DFT results

Calculations on neutral interstitial cadmium (Cd_{i}) in ordered Cd0.6Zn0.4S (Imm2) (30 atoms per supercell) with optB88-vdW yield a computed width of the largest electronic gap close to EF of 0.734 eV and a computed energy gap between occupied and unoccupied states of 0.492 eV.